Compound & Symmetry & Functional & ρ$_{calc}$ [g/cm^3] & Energy relative to competing phases [meV per atom] & Cohesive energy E$_c$ [eV atom⁻¹] & DOS at E$_F$ [per eV per atom] \\
\hline
Nb5Se2 & I4/mmm & r²SCAN+rVV10 & 7.83 & 14 & 6.14 & 0.62 \\